{"formula": "CdHg2ZnS4", "sg": "P3m1", "xc": "r2SCAN+rVV10", "electron effective mass m* [m₀]": 0.08}